{"compound": "Si3N4/Si(001) interface with a nearby nitrogen vacancy", "system": "interface 1, depth 2.1 Å into a-Si3N4, 3 silicon neighbors", "method": "r2SCAN meta-GGA", "remark": "one site in one model; shallow levels aren't counted", "stable charge state q for EF = EV (Si) [e]": 1, "thermodynamically stable charge state for EF at the Si CBM [e]": 0.00}
{"compound": "interstitial H near the interface of SiO2 on Si(001) under 1.5% biaxial tension", "system": "8.2 Å into the Si from interface 1, bonded to 2 Si at charge +1, bonded to 1 Si at charge -1", "method": "HISS", "remark": "one site in one model; shallow levels aren't counted", "stable charge state q for EF = EV (Si) [e]": 1, "thermodynamically stable charge state for EF at the Si CBM [e]": -1}
{"compound": "interstitial H near the interface of HfO2/SiO2 on Si(110)", "system": "2.7 Å into the amorphous SiO2 from interface 3, the second interface of SiO2 with HfO2, bonded to 1 O at charge +1, bonded to 1 Hf at charge -1", "method": "r2SCAN meta-GGA", "remark": "one site in one model; shallow levels aren't counted; its depth differs with its charge", "stable charge state q for EF = EV (Si) [e]": 1, "thermodynamically stable charge state for EF at the Si CBM [e]": -1}
{"compound": "Si dangling bond back-bonded to two N and one O near the Si4O5N2/Si(001) interface", "system": "4.1 angstroms inside the Si4O5N2 (amorphous) from interface 1", "method": "HISS", "remark": "one site in one model; shallow levels aren't counted", "stable charge state q for EF = EV (Si) [e]": 1, "thermodynamically stable charge state for EF at the Si CBM [e]": 0.00}